monoclinic Sr<sub>3</sub>CdFe<sub>2</sub>O<sub>6</sub> in C2/m, no. 12 was studied in PW91, where its net magnetization equals 0.57 μB/atom.